| formula | space group | functional | bulk modulus K [GPa] |
|---|---|---|---|
| PbMgSeTe | R3m | PBEsol | 52 |